DFT results

- ZrNbP (space group Pnma): DFT (r2SCAN) bulk resistivity at room temperature 37.0 μΩ cm
- Ba2 Ge5 O18 Si3 (space group P-6, hexagonal): DFT (r2SCAN) refractive index for light polarized perpendicular to the c axis 1.721, refractive index nc (E ∥ c) 1.704